Simulation summary

r²SCAN+rVV10 predicts that Ba₅CrN₅ (barium chromium nitride) [C2/m, no. 12] has a one-dimensional rms displacement of Ba atoms at 0 K of 0.039 Å, a one-dimensional rms displacement of Cr atoms at 0 K of 0.038 Å and a one-dimensional rms displacement of N atoms at 0 K of 0.065 Å. r²SCAN predicts that BaMg2V2O8 [I41/acd] has a one-dimensional rms displacement of Ba atoms at 0 K of 0.037 Å, a one-dimensional rms displacement of Mg atoms at 0 K of 0.051 Å, a one-dimensional rms displacement of V atoms at 0 K of 0.037 Å and a one-dimensional rms displacement of O atoms at 0 K of 0.058 Å. r²SCAN+rVV10 predicts that antiperovskite Sr3SnO [Pm-3m] has a one-dimensional rms displacement of Sr atoms at 0 K of 0.045 Å, a one-dimensional rms displacement of Sn atoms at 0 K of 0.041 Å and a one-dimensional rms displacement of O atoms at 0 K of 0.061 Å. r²SCAN gives La₁₅GdO₂₄ (lanthanum gadolinium oxide) [C2, no. 5] a one-dimensional rms displacement of La atoms at 0 K of 0.032 Å, a one-dimensional rms displacement of Gd atoms at 0 K of 0.031 Å and a one-dimensional rms displacement of O atoms at 0 K of 0.060 Å. r²SCAN+U gives Cs₃Fe₂F₉ (cesium iron fluoride) [P6₃/mmc, no. 194] a one-dimensional rms displacement of Cs atoms at 0 K of 0.048 Å, a one-dimensional rms displacement of Fe atoms at 0 K of 0.046 Å and a one-dimensional rms displacement of F atoms at 0 K of 0.071 Å. r²SCAN+rVV10 gives Rb₅TlCl₆ (rubidium thallium chloride) [C2/m, no. 12] a one-dimensional rms displacement of Rb atoms at 0 K of 0.056 Å, a one-dimensional rms displacement of Tl atoms at 0 K of 0.048 Å and a one-dimensional rms displacement of Cl atoms at 0 K of 0.069 Å. r²SCAN+U gives ZnMnTi(PO₄)₃ [Cc, no. 9] a one-dimensional rms displacement of Zn atoms at 0 K of 0.053 Å, a one-dimensional rms displacement of Mn atoms at 0 K of 0.039 Å, a one-dimensional rms displacement of Ti atoms at 0 K of 0.039 Å, a one-dimensional rms displacement of P atoms at 0 K of 0.040 Å and a one-dimensional rms displacement of O atoms at 0 K of 0.060 Å. r²SCAN+rVV10 predicts that Ca₆TeSe₅ [C2/m, no. 12] has a one-dimensional rms displacement of Ca atoms at 0 K of 0.052 Å, a one-dimensional rms displacement of Te atoms at 0 K of 0.038 Å and a one-dimensional rms displacement of Se atoms at 0 K of 0.043 Å.